Calculated properties

PBE run on In2Al3P4As (No. 160), Mg at the In position (Mg_In) (next to 4 P), 1 in 8 finished: computed width of the largest electronic gap close to E_F = 1.354 eV, computed energy of the lowest unoccupied state relative to the highest occupied state = 0.000 eV
BLYP run on Fe3PtPdNi (No. 6) finished: magnetic moment per atom = 1.59 μ_B/atom